## 4H-SiC, phosphorus substituting for carbon paired with titanium substituting for silicon, on the quasi-cubic site of C and the quasi-cubic site of Si, net spin 0 μB at charge +1 and 1 μB at charge 0
HSE06 hybrid DFT results
remark: such barriers missed their lab check, and real ones can be far lower
Marcus capture barrier (electron capture at charge +1): 0.12 eV

## amorphous mixed oxide of indium, gallium and zinc in the atomic proportions 2:1:3, Zn atom (bonded to 5 O; 3.73 Å from the defect) at an O vacancy with one H 3.6 Å away (charge -1; as H on metal; the missing O was bonded to 1 In, 2 Ga and 1 Zn; the metals nearest to the vacant site are Ga at 1.3 Å, In at 1.7 Å, Zn at 2.7 Å, Ga at 3.1 Å and Zn at 3.3 Å)
HSE06 on r²SCAN geometries results
remark: such values missed their lab check; a learned potential made the glass; metals trap two of the electrons, and in HSE06 such forms are almost never as stable as charge +1
quadrupole coupling C_Q of ⁶⁷Zn: 15.1 MHz

## Ge(100)-(2×1), with one H on each dimer atom, etch step (*Ge)2(*GeH)Ge(CH3) + H2O(g) → (*Ge)2Ge(CH3)(OH) + *GeH2 (H2O breaking the Ge-Ge dimer bond), 1.28 nm² cell
HSE06-D3(BJ)//r²SCAN+rVV10 with a ωB97M-V cluster correction results
remark: not checked against measurements
adsorption energy before reaction (negative if bound): -0.19 eV
reaction energy (from the separated reactants to the product): 0.02 eV

## amorphous Al2O3 film with TiN(001) top and bottom electrodes, O atom (bonded to 3 Al at 1.73 to 1.82 Å; 2.7 Å from the defect's centre; 3.8 Å into the amorphous Al2O3 from the electrode's outer plane) at interstitial O (1.9 Å into the amorphous Al2O3 from the electrode's outer plane) in a stack
r2SCAN meta-GGA results
remark: one small model of the interface; the stack has a lower, rebuilt form; includes a wider rearrangement of the stack
Bader charge of O (ground state): -1.73 e
gain of electrons on the atom with a core hole (in the bands within about 1 eV of the Fermi level): 0.00

## m-HfO2, nitrogen substituting for oxygen paired with tantalum substituting for hafnium, O site surrounded by 3 Hf atoms averaging 2.08 Å away, m_tot(q = +3) = 1 μB, m_tot(q = +2) = 0 μB, q = +3 not in its ground-state configuration
HSE06 hybrid DFT results
remark: one charge is never the lowest (negative U); the pair isn't bound at some charges; such energies were too low in their lab check
vertical emission energy if radiative (electron capture at charge +3): 3.08 eV
vertical photoionization energy (electron release from charge +2): 5.70 eV

## amorphous mixed oxide of indium, gallium and zinc in the atomic proportions 3:2:1, O atom (of a hydroxyl; neighbours In at 2.21 Å (which has 6 O), In at 2.22 Å (5 O), In at 2.55 Å (4 O); H at 0.969 Å; 0.97 Å from the defect) at interstitial H (charge -1; as a hydroxyl; nearest metals In at 2.6 Å, Ga at 2.6 Å, In at 2.6 Å, In at 2.6 Å and Ga at 2.9 Å)
LAK ΔSCF on r²SCAN geometries results
remark: a learned potential made the glass; it may ionize in a larger cell; metals trap two of the electrons, and in HSE06 such forms are almost never as stable as charge +1; without the cell's charged background, about 0.2 eV higher per unit of positive charge
core-level O 1s binding-energy shift (relative to its element's mean in the defect-free film): 1.01 eV

## amorphous In-Ga-Zn oxide (In:Ga:Zn = 4:1:1), H atom (neighbours In at 1.85 Å (which has 5 O), In at 2.19 Å (5 O); nearest O at 2.61 and 2.73 Å) at an O vacancy holding one H (charge +1; as H on metal; the missing O was bonded to 3 In; nearest metals In at 2.1 Å, In at 2.3 Å, In at 2.5 Å, In at 3.1 Å and In at 3.2 Å)
r2SCAN meta-GGA results
remark: such values missed their lab check, which had only other elements; a learned potential made the glass
quadrupole coupling C_Q of ²H: 0.038 MHz
field-gradient asymmetry η: 0.46

## outward diffusion of O at the Rh(111) surface, the most weakly bound atom of an adsorbed layer of 14.2 O atoms/nm² (8 per cell), with the others left on the surface, from its most stable site up to 2.15 Å deep to that on the surface
RPBE on rescaled rev-vdW-DF2 geometries results
remark: not checked against measurements; the saddle leads to a state with a displaced host atom
overall barrier (without zero-point energy): 1.13 eV

## diamond cubic Si (space group Fd-3m), Au on Si's site next to In on Si's site, charge 0, spin 1, about C3v symmetry, nucleus: Si with 4 Si at 2.35 to 2.36 Å, 5.72 Å from the atom with the most spin, mean of 3 alike
r²SCAN on HSE06 geometries results
remark: the ground state is unsure
net spin on the atom (in its Voronoi cell): 0.021 electrons

## gaseous RuO(OOH)F3
ωB97X-D3(BJ) results
dipole moment: 2.20 D

## zinc blende AlN with Ga on 12.5% of the cation sites and Y on 12.5% of the cation sites, stress-free, one quasi-random Al36Ga6Y6N48 cell
DFT (PBEsol) results
remark: not checked against measurements
energy relative to the wurtzite phase: 44.1 meV per formula unit

## thermal ALD of Co on Co(0001) from Co(acac)2, then Zn(C2H5)2, doses: 10 Pa for 2 s then 100 Pa for 10 s, with 5 s purges, acac: acetylacetonate
a mean-field microkinetic model on r²SCAN+rVV10//rev-vdW-DF2 (worse than guessing on published processes) results
remark: this model missed its lab check; the model has no sink for the precursor's carbon, so any that stays limits growth; the precursor may be bound too weakly, as this method favours another spin; saturation is unsure, as dense layers rebuild the surface; the cycles deposit an excess of the co-reactant's metal, with solid C favoured; the co-reactant alone keeps depositing its own metal; the outcome rests on a by-product's vapour pressure, which is very unsure
net Co growth per cycle (200 °C): 0.00 atoms/nm²
net Co growth per cycle (300 °C): 0.026 atoms/nm²
net Co growth per cycle (400 °C): 0.00 atoms/nm²

## As vacancy near the interface of Al2O3 on an As-terminated GaAs(001) surface, 3.6 Å into the GaAs from interface 1, the upper As-terminated (001) face of GaAs against Al2O3, at a site bonded to 4 Ga
TASK results
remark: one site in one model; one charge is only metastable; includes a wider rearrangement of the stack; the defect moves or rebonds away from this site; the same calculation in HSE06 missed its lab check
transition level above valence band of GaAs (+3/+1): -0.39 eV
transition level above valence band of GaAs (+2/+1): -0.78 eV

## amorphous InGaO_x (In/Ga = 1/2), O atom (bonded to 1 In and 2 Ga at 1.79 to 2.11 Å), undefected host, quenched structure no. 7
LAK on r²SCAN geometries results
remark: such values missed their lab check; a learned potential made the glass
quadrupole coupling C_Q of ¹⁷O: 5.18 MHz

## monoclinic ZrO2 (space group P21/c), Sc on Zr's site, net spin 1 μB at charge 0 and 0 μB at charge -1
HISS results
remark: the same atoms are lower as another defect; such barriers missed their lab check, and real ones can be far lower
classical capture barrier from the configuration-coordinate curves (electron capture at charge 0): 2.41 eV

## zircon-type ZrSiO4, interstitial indium atom, lowest-energy state along the hop path
HSE06 hybrid DFT results
remark: a rival form or path lies close; not checked against measurements
lowest principal value of the elastic dipole (positive if it expands the crystal) (charge +3, Fermi level at the valence band top): 20.5 eV
middle principal value of the elastic dipole (positive if it expands the crystal) (charge +3, Fermi level at the valence band top): 24.2 eV
highest principal value of the elastic dipole (positive if it expands the crystal) (charge +3, Fermi level at the valence band top): 37.0 eV

## reaction [Fe(H2O)6]³⁺ + C6H8N3O2⁻ ⇌ [Fe(C6H9N3O2)(OH)(H2O)3]²⁺ + 2 H2O in aqueous solution, ligand, in any protonation state: L-histidinate
r²SCAN-D4/SMD//B3LYP-D4 with no outer waters results
remark: the same calculation in ωB97M-V/SMD missed its lab check; the method's mean absolute error on like measurements is 10.1 log units
log10 of the binding constant at 25 °C: 33.0

## WSe2 (space group P63/mmc, No. 194), 2H phase, stretched in the [0001] direction, transverse and shear stresses relaxed
optB88-vdW results
remark: the same calculation in r2SCAN+rVV10 missed its lab check
ideal tensile strength (first peak of the true stress): 1.59 GPa

## Cl-terminated Si0.5Ge0.5(100)-(2×1) with one Cl per dimer atom, etch step (*Ge)(*Si)GeCl2 + HCl(g) → (*Ge)GeCl3 + *SiH (HCl breaking the Ge-Si back bond; once the site has reacted with 1 HCl), at the Ge coordinated before reaction to two Cl (2.17, 2.18 Å), one Si (2.41 Å) and one Ge (2.45 Å), the 2.41 Å bond breaking, 1.22 nm² cell
transition-state theory on rev-vdW-DF2//r²SCAN+rVV10 results
remark: r2SCAN+rVV10 missed its lab check on barriers; a lower path may exist; includes the strain of a crowded layer; one random arrangement of the alloy
log10 of the rate of crossing the barrier in s⁻¹ (from the gas at 1 Torr, per free site, 25 °C): -20.1
log10 of the rate of crossing the barrier in s⁻¹ (from the gas at 1 Torr, per free site, 250 °C): -10.4
log10 of the rate of crossing the barrier in s⁻¹ (from the gas at 1 Torr, per free site, 600 °C): -5.1
log10 of the rate constant of crossing the barrier in s⁻¹ (from the adsorbed state, 25 °C): -13.9
log10 of the rate constant of crossing the barrier in s⁻¹ (from the adsorbed state, 250 °C): -3.1

## AlN, lithium substituting for aluminum, 0 charge state, spin-1, near-Cs symmetry
HSE06 hybrid DFT results
net spin on all the Al atoms: 0.00 electrons
net spin on all the Li atoms: 0.06 electrons
net spin on all the N atoms: 1.94 electrons

## amorphous GeSe2, reaction Se-Se + HBr → Se-Br + H-Se of one molecule with one Se-Se bond, mean over 3 typical bonds
r²SCAN+rVV10 results
remark: this method missed its lab check on reaction energies; a learned potential made the glass; many such bonds gave no path; at some sites the attacked bond doesn't fully break; at some sites it includes a lasting rearrangement of the glass
reaction energy (from the free gas and the empty glass, negative if favourable): 0.28 eV

## pristine GaAs(110) after adsorption of 4.4 HCl/nm², 1.35 nm² slab cell
r²SCAN+rVV10 results
remark: from a provisional projection
mean ICOHP of the intact back bonds to As before the modification (surface Ga bonded to 1 Cl of the added atoms): -5.45 eV
mean ICOHP of the intact back bonds to As after the modification (surface Ga bonded to 1 Cl of the added atoms): -4.98 eV

## Nd-doped polar orthorhombic HfO2 (Pca2₁) with Nd on 6.25% of cation sites and charge-compensating vacancies on 1.56% of O sites, film orientation (111), biaxial strain -2%, one Hf30Nd2O63 SQS, switching path: uniform, via tetragonal
DFT-LDA results
remark: the same calculation in r2SCAN+rVV10 missed its lab check; real films switch at far lower fields
intrinsic coercive field from the path's steepest slope (forward): 9.8 MV/cm
intrinsic coercive field from the path's steepest slope (backward): 7.5 MV/cm

## Mg/Si co-substituted wurtzite AlN with cation-site fractions of 8.33% Mg and 8.33% Si, (0001) epitaxial film, +3% biaxial strain, alloy modeled by one Al40Mg4Si4N48 SQS, polarization reversal of 48 formula units along the lowest path found without constraints
HSE06 on r²SCAN+rVV10 geometries results
remark: not checked against measurements
switching barrier: 70.4 meV per formula unit